DFT results

crystal & symmetry & theory & theoretical density [g/cm3] & energy relative to competing phases [meV per atom] & cohesive energy E$_c$ [eV/atom] \\
\hline
Cd$_4$Be$_3$Si$_3$O$_{12}$Te & P$\bar{4}$3n, no. 218 & DFT-r2SCAN & 4.61 & -26 & 5.27 \\